First-principles data

Pb3ZrTi2O9 in #123; SevenNet-0 (machine-learned potential); volume 13.4 A^3/atom